First-principles data

formula; space group; functional; volume per atom [Å^3/atom]
Nb-Ni-Co compound Nb2Ni3Co; R-3m; HSE; 12.5